First-principles data

| Crystal | Symmetry | Functional | Formation energy per atom [eV per atom] |
|---|---|---|---|
| SbZr₂ | I4/mmm | r²SCAN | -0.7 |